First-principles data

| Formula | Symmetry | Case | Functional | Remark | Result | lab value |
|---|---|---|---|---|---|---|
| Mg5CdO6 | P2/m, #10 | - | optB88-vdW | - | volume 10.4 Å³/atom | - |
| Sc2ZrN3 | Immm | -1% uniaxial strain along [010] | DFT-PBEsol | - | lowest optical phonon at the zone centre (negative if imaginary) 218.8 cm⁻¹ | - |
| BeCdSeTe | Pmm2, #25 | - | DFT (r2SCAN) | - | calculated band gap 1.46 eV | - |
| Cu2Si | Fm-3m, #225 | - | DFT-PBEsol | without LO-TO splitting | top optical phonon 338 cm-1 | - |
| Na2Ga2OSe3 | C2, #5 | - | SevenNet-0 (machine-learned potential) | - | bulk modulus 32 GPa | - |
| ordered Cd0.25Hg0.75O | Pm, #6 | under biaxial strain of +1% in the (010) plane | optB86b-vdW | - | calculated band gap 0.38 eV | - |
| Ca2Al2Se5 | Ima2, #46 | - | MS-B86bl | - | hole mass (harmonic mean over directions) 0.551 m_e | - |
| ordered Sn0.5Ge2.5C | R3m, #160 | under biaxial strain of -1.5% in the (0001) plane | DFT (r2SCAN) | - | lowest optical phonon at the zone centre (negative if imaginary) 53.64 cm⁻¹ | - |
| ordered MoGe0.5Si1.5 | P4mm, #99 | - | DFT-PBEsol | - | bulk modulus 208 GPa | - |
| Cs2AsCl5 | I4mm | - | TASK | doubtful | hole mass (harmonic mean over directions) 3.432 m_e | - |
| ordered BiTa0.5Nb0.5O4 | P2, #3 | - | DFT-PBEsol | - | mean electronic relative permittivity 6.658; long-wavelength refractive index (mean over directions) 2.580 | - |
| AlMoSiN | P6_3mc, #186 | - | PBEsol+DMFT | - | calculated band gap 0.00 eV | - |
| ZrPt7 | Fm-3m | - | hybrid DFT (HSE06) | without LO-TO splitting | top optical phonon 188 cm-1 | - |
| PdSe2 | Pa-3 | at 8 GPa | DFT-PBEsol | - | lowest optical phonon at the zone centre (negative if imaginary) 52.13 cm⁻¹ | - |
| ordered ZnS0.5Se0.5 | P3m1, #156 | pressure: 1 GPa | DFT-PBEsol | - | lowest optical phonon at the zone centre (negative if imaginary) 58.06 cm⁻¹; mean lattice thermal conductivity at 300 K 18.89 W/(m K); lattice thermal conductivity across the c axis at 300 K 19.35 W/(m K); lattice thermal conductivity along the c axis at 300 K 17.97 W/(m K); mean lattice thermal conductivity at 300 K with a single isotope of each element 19.83 W/(m K) | - |
| Cd2AsI | I-42d, #122 | pressure: 2 GPa | DFT-PBEsol | - | calculated band gap 0.68 eV | - |
| Pt3Cu | I4/mmm, #139 | - | PET-OMat-S (machine-learned potential) | - | volume 14.8 Å³/atom | - |
| BaSi2 | P4_332, #212 | under biaxial strain of -2.4% in the (001) plane | SOGGA | - | lowest optical phonon at the zone centre (negative if imaginary) 59.36 cm⁻¹ | - |
| VTi3Si2Ge2 | Pm | - | SevenNet-0 (machine-learned potential) | - | bulk modulus 129 GPa | - |
| Fe3NiCo2 | Cmmm, #65 | - | DFT-PBEsol | - | volume 11.0 Å³/atom | - |
| Sb2S2Se | R-3m, #166 | - | optPBE-vdW | - | volume 26.6 Å³/atom | - |
| Al3GaP2As2 | Amm2 | - | DFT-PBEsol | - | calculated smallest direct gap 1.358 eV | - |
| HfPt3B | Pm-3m, #221 | - | hybrid DFT (HSE06) | - | lowest optical phonon at the zone centre (negative if imaginary) -101.7 cm⁻¹ | - |
| Ti3Mo2Al | P4/mmm, #123 | - | DFT (LDA) | - | volume 15.2 Å³/atom | - |
| Fe6ZnGe | P4/mmm, #123 | under biaxial strain of +0.8% in the (001) plane | PBEsol+SOC | - | density of states within about 0.2 eV of the Fermi level 0.517 states/eV per atom; largest spin moment on one atom 2.451 μB; largest orbital moment on one atom, in size 0.063 μB | - |
| ZnLa3O | Pm-3m, #221 | - | hybrid DFT (HSE06) | doubtful | density of states within about 0.2 eV of the Fermi level 0.554 states/eV per atom | - |
| Rb2TiCl4Br2 | I4/mmm, #139 | - | DFT (r2SCAN) | - | lowest optical phonon at the zone centre (negative if imaginary) 24.06 cm⁻¹; mean electronic relative permittivity 3.302; long-wavelength refractive index (mean over directions) 1.817; birefringence (extraordinary less ordinary index) 0.078 | - |
| Cu2O3 | Fdd2, #43 | in the unit cell of Ag2O3 | hybrid DFT (HSE06) | - | calculated band gap 1.20 eV | - |
| ZrGaSi2 | I4/mmm, #139 | - | TM | - | energy of formation -0.44 eV/atom | - |
| CsTlTiF6 | P312, #149 | - | vdW-DF3-opt2 | - | energy of formation -3.14 eV/atom | - |
| BaSe2 | I4/mmm | - | DFT-PBEsol | - | density 5.136 g/cm³; mean distance to the nearest neighbour 2.708 Å; lattice constant a 4.368 Å; lattice constant c 10.01 Å; mean distance from the Se site to its first shell of neighbours 2.405 Å | BaSe2 (ThC2 type, C2/c): density 4.94 g/cm³ (X-ray diffraction) |
| MgCd2HgTe4 | P3m1 | - | r2SCAN-L | - | mean electron mass 0.08 m_e | - |